Calculated properties

| crystal | space group | theory | remark | result |
|---|---|---|---|---|
| Cu₃Si | Fm-3m, No. 225 | DFT (r2SCAN) | - | Fermi-level DOS projected onto Cu 3d orbitals (per eV per Cu atom) 0.081; Fermi-level DOS projected onto Si 3p orbitals (per eV per Si atom) 0.37 |
| GaMnRh | P6₃/mmc, No. 194 | DFT (r2SCAN) | - | total magnetic moment per atom 1.3 μB per atom |
| C₂₀H₁₉NO₄S | P1, No. 1 | r2SCAN+rVV10 | - | calculated E_gap 2.4 eV |
| BaC₂F₂O₆Pb₂ | R-3m, No. 166 | r2SCAN+rVV10 | - | average electron effective mass 1.30 m_0 |
| LaMg2GaGe | I4mm | DFT (r2SCAN) | metallic, and in good metals electrons carry most of the heat | B/G 1.48; longitudinal sound velocity 4.92 km s⁻¹; shear wave velocity 2.93 km s⁻¹; Debye-averaged speed of sound 3.24 km s⁻¹; ΘD 342 K; theoretical minimum κL 0.75 W/m·K |
| Ba₄FeNbO₈ | P2₁/c, No. 14 | r2SCAN+U | - | valence-band effective DOS at 300 K 7.1e+20 cm⁻³; energy separation to the next valence band of the same spin 0.00 eV; depth of the opposite-spin valence-band top below the VBM 0.01 eV |
| O₅S₂Sc₂Ti₂ | I4/mmm, No. 139 | DFT (r2SCAN) | - | heat of formation -3.0 eV/atom |
| CuRbScSe₃ | P2₁/m, No. 11 | r2SCAN+rVV10 | - | mean Bader charge on rubidium atoms 0.81 e; mean Bader charge on copper atoms 0.42 e; mean Bader charge on scandium atoms 1.78 e; mean Bader charge on selenium atoms -1.00 e |